When BiSbSeTe2 (R-3m) is calculated with HSE06+D3(BJ), the electron effective mass is 0.10 m_0.
We ran MACE-MPA-0+D3(BJ) (machine-learned potential) on the H_{i}^× defect in KTaO3 (Cmmm) (30-site supercell, all Δμ = 0 relative to the elemental phases) and found that its E_f is 0.3 eV.
We ran HSE06 on the (0 1 0) surface plane of Al5P4As (Cm) (3.9-Å-thick slab) and found that its specific surface energy is 0.8 J/m2.
We ran r2SCAN on CsRbSb2S4 (C2) and found that its unit-cell edge length a is 9.198 Å, its lattice constant b is 10.27 Å and its lattice parameter c is 6.890 Å.